First-principles data

β-Ga2O3 (C2/m), O-site S paired with an O vacancy (S_O–V_O), most stable configuration on the diffusion path; HSE06 hybrid DFT (remark: a rival form or path lies close; not checked against measurements); relaxation volume in charge state 0: 6.9 Å^3
zinc-blende ZnSe, Zn vacancy (V_Zn), energetically preferred configuration in each charge state; HSEsol (remark: not checked against measurements); relaxation volume ΔV_rel of the -2 charge state, Fermi energy at the valence band edge: -13.7 Å^3; V_rel (q = -2, E_F = CBM): -35.1 Å^3; change in formation energy per unit tensile biaxial strain in the (001) plane for charge state -2 with the Fermi level at the valence band maximum: 47 meV/%; slope of defect formation energy vs. tensile strain, uniaxial stress along [110], charge -2, Fermi level at the valence band edge: 24 meV/%
BN (F-43m), interstitial Ni (Ni_i), most stable configuration on the diffusion path; DFT (PBEsol) (remark: not checked against measurements); relaxation volume in charge state 0: 14.9 Å^3
zinc-blende GaAs, Ga-site Zn paired with a Ga vacancy (Zn_Ga–V_Ga), most stable configuration on the diffusion path; HSE06 hybrid DFT (remark: the pair may not be bound; a rival form or path lies close; the same calculation in r2SCAN missed its lab check); relaxation volume ΔV_rel of the -4 charge state, Fermi energy at the valence band edge: -11.0 Å^3; V_rel (q = -4, E_F = CBM): -86.0 Å^3
4H-SiC (P63mc), S on C's site next to vanadium (V, which isn't a vacancy) on Si's site, in its lowest form at each charge; r2SCAN meta-GGA (remark: not checked against measurements); relaxation volume ΔV_rel of the +2 charge state, Fermi energy at the valence band edge: 11.7 Å^3; V_rel (q = +2, E_F = CBM): 12.5 Å^3; change in formation energy per unit tensile biaxial strain in the (001) plane for charge state +2 with the Fermi level at the valence band maximum: -490 meV/%; rate of change of the formation energy with uniaxial-stress tensile strain along [100], q = +2, Fermi energy at the valence band edge, lowest value over orientations: -197 meV/%; maximum strain derivative of the defect formation energy over orientations, uniaxial tension along [100], charge state +2, Fermi level at the VBM: -194 meV/%
diamond-cubic Ge (Fd-3m), Os on Ge's site, in its lowest form at each charge; HSEsol; relaxation volume in charge state 0: -3.4 Å^3; slope of the defect formation energy versus biaxial strain in the (001) plane (tensile positive) for charge state 0: 21 meV/%; ∂E_form/∂ε for [110] uniaxial loading with free lateral relaxation, tensile strain positive, charge 0: 10 meV/%
bcc Nb, Mg–vacancy pair (Mg_Nb–V_Nb), most stable configuration on the diffusion path; r2SCAN meta-GGA (remark: a rival form or path lies close; the same calculation in PBEsol missed its lab check); Ω_rel: -5.5 Å^3
wurtzite GaN, Ga-site Fe paired with N-site O (Fe_Ga–O_N), energetically preferred configuration in each charge state; r2SCAN meta-GGA (remark: not checked against measurements); relaxation volume in charge state 0: 2.5 Å^3; slope of the defect formation energy versus biaxial strain in the (001) plane (tensile positive) for charge state 0: -61 meV/%; minimum ∂E_form/∂ε over orientations, uniaxial tension along [100] with lateral relaxation, charge state 0: -21 meV/%; strain derivative of the defect formation energy for uniaxial stress along [100] (tensile strain positive), charge state 0, maximum over defect orientations: -19 meV/%
polar orthorhombic HfO2 (Pca21), Hf-site Al paired with Hf-site Y (Al_Hf–Y_Hf), energetically preferred configuration in each charge state; r2SCAN meta-GGA (remark: not checked against measurements); relaxation volume ΔV_rel of the -2 charge state, Fermi energy at the valence band edge: 5.1 Å^3; V_rel (q = -2, E_F = CBM): 1.5 Å^3; change in formation energy per unit tensile biaxial strain in the (001) plane for charge state -2 with the Fermi level at the valence band maximum: -52 meV/%; slope of defect formation energy vs. tensile strain, uniaxial stress along [100], charge -2, Fermi level at the valence band edge: 8 meV/%
hexagonal La2O3 (P-3m1), La-site Ge paired with La-site Ge (Ge_La–Ge_La), energetically preferred configuration in each charge state; r2SCAN meta-GGA (remark: not checked against measurements); relaxation volume in charge state 0: -5.5 Å^3; slope of the defect formation energy versus biaxial strain in the (001) plane (tensile positive) for charge state 0: 319 meV/%; minimum ∂E_form/∂ε over orientations, uniaxial tension along [100] with lateral relaxation, charge state 0: 35 meV/%; strain derivative of the defect formation energy for uniaxial stress along [100] (tensile strain positive), charge state 0, maximum over defect orientations: 74 meV/%
TiSi2 (Cmcm), C at a vacancy trap on the Si sublattice, energetically preferred Si site, 2 Si and 2 Ti in the coordination shell of C; r2SCAN meta-GGA (remark: rough, from a coarse k-mesh); Ω_rel: -8.7 Å^3
corundum (Al2O3), Al-site Y paired with Al-site Zr (Y_Al–Zr_Al), energetically preferred configuration in each charge state; HSE06 hybrid DFT (remark: not checked against measurements); relaxation volume ΔV_rel of the -1 charge state, Fermi energy at the valence band edge: 29.0 Å^3; V_rel (q = -1, E_F = CBM): 20.8 Å^3
c-Si, Al at a substitutional site paired with S at a substitutional site (Al_Si–S_Si), energetically preferred configuration in each charge state; HSE06 hybrid DFT; relaxation volume in charge state 0: 4.9 Å^3; lowest (most negative or least positive) strain derivative of the formation energy among defect orientations, (001) biaxial tension, q = 0: -49 meV/%; biaxial strain coefficient of the defect formation energy ((001) plane, tensile positive), highest value over all orientations, charge state 0: -14 meV/%; minimum ∂E_form/∂ε over orientations, uniaxial tension along [110] with lateral relaxation, charge state 0: -59 meV/%; strain derivative of the defect formation energy for uniaxial stress along [110] (tensile strain positive), charge state 0, maximum over defect orientations: 13 meV/%
B4 ZnO, Zn-site Ag paired with Zn-site Li (Ag_Zn–Li_Zn), energetically preferred configuration in each charge state; r2SCAN meta-GGA (remark: not checked against measurements); relaxation volume ΔV_rel of the -1 charge state, Fermi energy at the valence band edge: 1.6 Å^3; V_rel (q = -1, E_F = CBM): 0.0 Å^3; change in formation energy per unit tensile biaxial strain in the (001) plane for charge state -1 with the Fermi level at the valence band maximum: 12 meV/%; rate of change of the formation energy with uniaxial-stress tensile strain along [100], q = -1, Fermi energy at the valence band edge, lowest value over orientations: 0 meV/%; maximum strain derivative of the defect formation energy over orientations, uniaxial tension along [100], charge state -1, Fermi level at the VBM: 5 meV/%
Al3Ir (P63/mmc), rearranged defect that started as N on the Al site, starting from the Al site at Wyckoff position 4f; r2SCAN meta-GGA (remark: the lattice has imaginary phonons in one or more functionals; a host atom left its site as it relaxed; may depend on the cell's size); defect relaxation volume (192-site supercell): 6.2 Å^3; separation between the defect atom and its nearest Al neighbour: 1.87 Å; Δr(N) from the original site center: 2.13 Å; Q_Bader(N), defect atom: -2.65 e
quartz-type GeO2, interstitial Pt (Pt_i), most stable configuration on the diffusion path; DFT (PBEsol) (remark: a rival form or path lies close; not checked against measurements); relaxation volume in charge state 0: 17.5 Å^3
ordered Hf0.5Zr0.5O2 (Pc), Zr-site Al paired with Hf-site Si (Al_Zr–Si_Hf), alloy with ordered site occupancies, energetically preferred defect structure taken separately for each charge; r2SCAN meta-GGA (remark: not checked against measurements); relaxation volume ΔV_rel of the -1 charge state, Fermi energy at the valence band edge: -5.9 Å^3; V_rel (q = -1, E_F = CBM): -8.0 Å^3; change in formation energy per unit tensile biaxial strain in the (001) plane for charge state -1 with the Fermi level at the valence band maximum: 100 meV/%; slope of defect formation energy vs. tensile strain, uniaxial stress along [100], charge -1, Fermi level at the valence band edge: -68 meV/%
wurtzite AlN (P63mc), C on N's site next to Mg on Al's site, in its lowest form at each charge; r2SCAN meta-GGA (remark: the spin is unsure; not checked against measurements); relaxation volume in charge state 0: 8.6 Å^3; slope of the defect formation energy versus biaxial strain in the (001) plane (tensile positive) for charge state 0: -237 meV/%; minimum ∂E_form/∂ε over orientations, uniaxial tension along [100] with lateral relaxation, charge state 0: -106 meV/%; strain derivative of the defect formation energy for uniaxial stress along [100] (tensile strain positive), charge state 0, maximum over defect orientations: -42 meV/%
cubic BAs (F-43m), Bi on B's site, in its lowest form at each charge; DD-r2SCAN (remark: not checked against measurements); relaxation volume in charge state 0: 28.6 Å^3; slope of the defect formation energy versus biaxial strain in the (001) plane (tensile positive) for charge state 0: -398 meV/%; minimum ∂E_form/∂ε over orientations, uniaxial tension along [110] with lateral relaxation, charge state 0: -220 meV/%; strain derivative of the defect formation energy for uniaxial stress along [110] (tensile strain positive), charge state 0, maximum over defect orientations: -171 meV/%
zinc-blende InP (F-43m), Au on In's site, in its lowest form at each charge; r2SCAN meta-GGA (remark: the spin is unsure); relaxation volume in charge state 0: -8.5 Å^3; lowest (most negative or least positive) strain derivative of the formation energy among defect orientations, (001) biaxial tension, q = 0: -1 meV/%; biaxial strain coefficient of the defect formation energy ((001) plane, tensile positive), highest value over all orientations, charge state 0: 50 meV/%; minimum ∂E_form/∂ε over orientations, uniaxial tension along [110] with lateral relaxation, charge state 0: -32 meV/%; strain derivative of the defect formation energy for uniaxial stress along [110] (tensile strain positive), charge state 0, maximum over defect orientations: 31 meV/%
bixbyite In2O3 (Ia-3), O-site Te (Te_O), energetically preferred configuration in each charge state; DD-r2SCAN (remark: not checked against measurements); relaxation volume ΔV_rel of the +2 charge state, Fermi energy at the valence band edge: 22.9 Å^3; V_rel (q = +2, E_F = CBM): 34.3 Å^3; minimum dE_f/dε over defect orientations for biaxial tensile strain in the (001) plane, q = +2, E_F at the VBM: -338 meV/%; upper bound over defect orientations of the formation energy change per unit tensile biaxial strain in the (001) plane, charge +2, Fermi level at VBM: -138 meV/%; rate of change of the formation energy with uniaxial-stress tensile strain along [110], q = +2, Fermi energy at the valence band edge, lowest value over orientations: -158 meV/%; maximum strain derivative of the defect formation energy over orientations, uniaxial tension along [110], charge state +2, Fermi level at the VBM: -21 meV/%
HfSiO4 (I41/amd), S on O's site next to a vacancy of O, in the lowest form on its migration path; HSE06 hybrid DFT (remark: not checked against measurements); relaxation volume ΔV_rel of the +2 charge state, Fermi energy at the valence band edge: 9.7 Å^3; V_rel (q = +2, E_F = CBM): 17.6 Å^3
CuAl (C2/m), interstitial H paired with a Cu vacancy (H_i–V_Cu), V_Cu on Wyckoff 4i with nearest neighbor Al at 2.49 Å, β = 125°; r2SCAN meta-GGA; defect relaxation volume (240-site supercell): -2.2 Å^3; separation between the defect atom and its nearest Cu neighbour: 1.81 Å; H–vacancy-centre distance: 1.53 Å; Q_Bader(H), defect atom: -0.81 e
Ta (Im-3m), P at a substitutional site (P_Ta); DFT (PBEsol) (remark: this method missed its lab check); Ω_rel: -5.6 Å^3; biaxial strain coefficient of the formation energy, (110) plane, tensile strain positive: 69 meV/%; strain coefficient of the formation energy for uniaxial stress along [100], tension positive: 19 meV/%
C (Fd-3m), N on C's site next to S on C's site, in its lowest form at each charge; HSE06 hybrid DFT; relaxation volume ΔV_rel of the +2 charge state, Fermi energy at the valence band edge: 8.6 Å^3; V_rel (q = +2, E_F = CBM): 10.3 Å^3; change in formation energy per unit tensile biaxial strain in the (001) plane for charge state +2 with the Fermi level at the valence band maximum: -445 meV/%; rate of change of the formation energy with uniaxial-stress tensile strain along [110], q = +2, Fermi energy at the valence band edge, lowest value over orientations: -282 meV/%; maximum strain derivative of the defect formation energy over orientations, uniaxial tension along [110], charge state +2, Fermi level at the VBM: -160 meV/%
TiC (Fm-3m), interstitial O (O_i), lowest-energy site, O kicks out C and occupies its site, O coordinated by 6 Ti and 1 C, host C displaced off-lattice; r2SCAN meta-GGA (remark: rough, from a coarse k-mesh); Ω_rel: 6.2 Å^3
Al2Sc (Fd-3m), one added atom of scandium, on an Al site, having kicked out the Al atom; r2SCAN meta-GGA; defect relaxation volume (192-site supercell): 35.6 Å^3; separation between the defect atom and its nearest Al neighbour: 2.76 Å
cubic Sc2O3, interstitial In (In_i), most stable configuration on the diffusion path; DFT (PBEsol) (remark: a rival form or path lies close; not checked against measurements); relaxation volume ΔV_rel of the +3 charge state, Fermi energy at the valence band edge: 15.2 Å^3; V_rel (q = +3, E_F = CBM): 18.1 Å^3
α-quartz SiO2 (P3221), As on Si's site next to a vacancy of Si, in its lowest form at each charge; DD-r2SCAN (remark: depends on the cell's size; not checked against measurements); relaxation volume ΔV_rel of the +1 charge state, Fermi energy at the valence band edge: -14.2 Å^3; V_rel (q = +1, E_F = CBM): 6.5 Å^3
Ti5Si3 (P63/mcm), Br_i diffusion, highest saddle point for 3D diffusion, Br coordinated by 2 Si and 6 Ti, host Si displaced from lattice sites; r2SCAN meta-GGA (remark: rough, from a coarse k-mesh); Ω_rel: 25.9 Å^3
monoclinic ZrO2 (P21/c), O-site Cl paired with Zr-site La (Cl_O–La_Zr), energetically preferred configuration in each charge state; DD-r2SCAN (remark: not checked against measurements); relaxation volume ΔV_rel of the -1 charge state, Fermi energy at the valence band edge: 17.5 Å^3; V_rel (q = -1, E_F = CBM): 17.2 Å^3
rock-salt TaC (Fm-3m), Cu on Ta's site; RPBE (remark: not checked against measurements); Ω_rel: -0.2 Å^3; biaxial strain coefficient of the formation energy, (001) plane, tensile strain positive: 8 meV/%; strain coefficient of the formation energy for uniaxial stress along [100], tension positive: 3 meV/%